compound, case, functional, remark, "net GPC (Pt, 300 °C) [atoms/nm²]"
"thermal ALD of Pt on Pt(111) from Pt(CH2CHCH2)2, then H2", "doses: 10 Pa for 2 s then 100 Pa for 10 s, with 5 s purges", a mean-field microkinetic model on rev-vdW-DF2 (worse than guessing on published processes), "this model missed its lab check; the precursor already loosens a ligand as it lands; the model has no sink for the precursor's carbon, so any that stays limits growth; self-limited growth; growth that counts as self-limited may still rise with the dose", 8.1